* Mg₅P₂ON₆ (Cmc2₁): r2SCAN+rVV10 net moment 0.0 μB/atom
* V₁₁RhTm₆K₁₂Rb₆O₄₈ (P31m): DFT-r2SCAN (remark: 4f moments left out) net moment 0.0 μB/atom